Simulation summary

A Zr substitutional on Ta (Zr_Ta) in IrTaSi in Pnma, orthorhombic (1 of 8 replaced) was studied in HSE06, where its substitution energy equals -0.86 eV.
a Mn₅Nb₄Zr(110) slab in P4/mmm, tetragonal (8.6-Å-thick slab) was studied in MS-PBEl (remark: doubtful: it includes the strain energy of another functional's geometry), where its surface energy equals 2.64 J/m².
A P substitutional on S (P_S) (site 1 of 4) in NbZrHf₂S₈ in P3̄m1, trigonal (1 of 24 replaced) was studied in r2SCAN+SOC, where its density of states within about 0.4 eV of the Fermi level equals 0.276 states/eV per atom.
Within PBEsol, neutral antisite Al on the Co sublattice (Al_Co) in Al₅Co in I4/mcm, tetragonal (24-atom host supercell, Co-rich regime) is found to have a defect formation energy of 3.26 eV.
MgBaO₂ in P4/nmm, tetragonal was studied in PBEsol, where its energy of formation equals -2.65 eV per atom.
Within PBEsol, Mn5Fe2Ni3 in Cmmm is found to have a calculated band gap of 0.00 eV.
Within MS0, a Re substitutional on Mn (Re_Mn) in Co₄MnY in F4̄3m, cubic (1 of 4 replaced) (remark: doubtful: it includes the strain energy of another functional's geometry) is found to have a substitution energy of 1.31 eV.
Within MVS, a L12 Pd₃Mn(111) slab (11.1-Å-thick slab) (remark: doubtful) is found to have a density of states within about 0.2 eV of the Fermi level of 0.829 states/eV per atom.